Computed values

ScPdAg intermetallic (Cmcm, No. 63) was studied in r²SCAN, where its formation energy per atom equals -0.6 eV per atom.
ordered Zr0.5Ti0.5S2 (P-3m1, No. 164) (-1.5% biaxial strain in the (0001) plane) was studied in r2SCAN+D3(BJ), where its unit cell dimension a equals 3.495 angstrom, its length of lattice vector c equals 11.57 angstrom, its density ρ equals 3.628 g cm⁻³, its mean nearest-neighbour (NN) spacing equals 2.482 angstrom, its minimum first-shell distance around Ti equals 2.438 angstrom and its longest Ti bond length in the first coordination shell equals 2.438 angstrom.